Simulation summary

formula & system & functional & remark & core-level Zn 2p binding-energy shift (relative to its element's mean in the defect-free film) [eV] \\
\hline
InGaZnO$_{4}$ (amorphous, low density, 4.75 g/cm³) & Zn atom (neighbours O at 1.90, 1.91, 1.92 and 2.21 Å; nearest metal Zn at 2.91 Å), defect-free quenched configuration #2 & LAK ΔSCF on r2SCAN geometries & not checked against measurements; a learned potential made the glass & -0.21 \\